Computed values

Formula & Symmetry & Theory & net magnetization [Bohr magnetons per atom] \\
\hline
Li2B2H7(BH4) & P1 & PBE & 0.0 \\
Tl$_3$Y$_2$Br$_9$ & P$\bar{3}$m1 & r2SCAN+rVV10 & 0.0 \\
BaLa2O4 & P21/m & r2SCAN & 0.0 \\
AgAuI$_2$ & P4$_2$/m & HSE06 & 0.0 \\